α-cristobalite SiO2(101) with a surface fluorine density of 4.9 nm⁻², etch step (*O)3SiF + CH3F(g) → (*O)2SiF2 + *OCH3 (CH3F breaking the Si-O back bond), 1.63 nm² surface cell by HSE06-D3(BJ)//r2SCAN+rVV10 (remark: not checked against measurements) -> adsorption energy of the pre-reaction complex (negative if exothermic) -0.23 eV, reaction energy from separated reactants to product 0.27 eV
clean Si(001)-2×1 with one Ge atom just underneath the site, reaction AsH3(g) → AsH2* + H* (dissociative adsorption) at the two atoms of one dimer (bare Si and bare Si), 2.36 nm² surface cell by HSE06-D3(BJ)//r2SCAN+rVV10 (remark: not checked against measurements) -> precursor-state adsorption energy before reaction (negative = bound) -1.22 eV, reaction energy relative to the separated reactants -2.62 eV
(2×1)-reconstructed Si(100) surface with each dimer atom capped by a single H, etch step (*Si)2(*SiH)Si(CH3) + HCl(g) → (*Si)2SiCl(CH3) + *SiH2 (HCl breaking the Si-Si dimer bond), 1.18 nm² surface cell by r2SCAN+rVV10 (remark: not checked against measurements) -> adsorption energy of the pre-reaction complex (negative if exothermic) -0.16 eV, reaction energy from separated reactants to product -0.69 eV
H-covered 4H-SiC(0001), reaction H(g) + H* → H2(g) (abstraction by a radical) at a surface Si atom, 0.98 nm² cell by r2SCAN+rVV10 (remark: not checked against measurements) -> precursor-state adsorption energy before reaction (negative = bound) -0.06 eV, E(separated products) − E(separated reactants) -0.75 eV, product-complex energy relative to the separated reactants (products adsorbed, not yet desorbed) -0.78 eV, desorption energy of the volatile product 0.03 eV
hydroxylated m-ZrO2 (-111) surface, bridging OH density 4.5 nm⁻², etch step *Zr + *OH + HI(g) → *Zr-I + H2O(g) (HI turning OH into H2O), 1.33 nm² surface cell by r2SCAN+rVV10 (remark: not checked against measurements) -> adsorption energy of the unreacted molecule (negative = exothermic) -0.48 eV, energy of reaction between the separated reactants and the separated products -0.75 eV, final-state energy before desorption, relative to the separated reactants -1.64 eV, energy to desorb the gaseous product 0.89 eV
amorphous Al2O3 with 7.2 F per nm², etch step *AlF2 + HCl(g) → *AlF2-Cl + H (on 1 O) (HCl splitting its H-Cl bond), at a site with one Al that starts bonded to F at 1.65, F at 1.72, O at 1.79 and O at 1.82 Å, 1.11 nm² cell by HSE06-D3(BJ)//r2SCAN+rVV10 (remark: not checked against measurements; one patch of a glass that a learned potential made; one site of one small amorphous model; the surface is metastable, as it has a lower form) -> adsorption energy of the pre-reaction complex (negative if exothermic) -0.67 eV, reaction energy from separated reactants to product -0.23 eV
H-covered Ge(110), reaction SiH3(g) + H* → SiH4(g) (abstraction by a radical) at a surface Ge atom, 1.36 nm² cell by HSE06-D3(BJ)//r2SCAN+rVV10 (remark: not checked against measurements; the surface has already gained unpaired spins) -> precursor-state adsorption energy before reaction (negative = bound) -0.26 eV
monoclinic HfO2(001) after amination, with 3.8 bridging NH2 and 3.8 bridging OH per nm², etch step *Hf + *OH + HBr(g) → *Hf-Br + H2O(g) (HBr turning OH into H2O), 1.06 nm² surface cell by RPBE//r2SCAN+rVV10 (remark: not checked against measurements; the surface is metastable, as it has a lower form) -> adsorption energy of the unreacted molecule (negative = exothermic) 0.07 eV
(2×2) reconstruction of clean GaAs(111)B, reaction Ga(CH3)3(g) → Ga(CH3)2* + CH3* (dissociative adsorption) at two atoms of one trimer (bare As and bare As), 1.66 nm² surface cell by ωB97M-V//r2SCAN+rVV10 (remark: not checked against measurements) -> precursor-state adsorption energy before reaction (negative = bound) -0.56 eV, ΔE_rxn from the separated reactants to the product, at the most favourable site found -0.97 eV
β-Si3N4(0001) with 6.0 NH2 and 6.0 NH per nm², reaction N-H* + SiMe3(NC4H8) → N-SiMe3* + pyrrolidine (first ligand exchange), 1.50 nm² cell by ωB97M-V//r2SCAN+rVV10 with a CCSD(T) cluster correction (remark: not checked against measurements) -> precursor-state adsorption energy before reaction (negative = bound) -0.69 eV, E(separated products) − E(separated reactants) -0.33 eV, product-complex energy relative to the separated reactants (products adsorbed, not yet desorbed) -0.78 eV, desorption energy of the volatile product 0.44 eV
bare Ru(0001), reaction WF6 → WF5* + F* (dissociative adsorption), 1.01 nm² cell by r2SCAN+rVV10 (remark: not checked against measurements) -> precursor-state adsorption energy before reaction (negative = bound) -1.29 eV, reaction energy relative to the separated reactants -1.50 eV, ΔE_rxn from the separated reactants to the product, at the most favourable site found -1.63 eV
Ir(111), with a quarter layer of O in fcc hollows (2×2), reaction Pt(MeCp)Me3 → C9H15Pt* + H* (dissociative adsorption), 1.02 nm² surface cell by RPBE//r2SCAN+rVV10 (remark: not checked against measurements) -> precursor-state adsorption energy before reaction (negative = bound) 0.26 eV, reaction energy relative to the separated reactants 0.79 eV, ΔE_rxn from the separated reactants to the product, at the most favourable site found 0.83 eV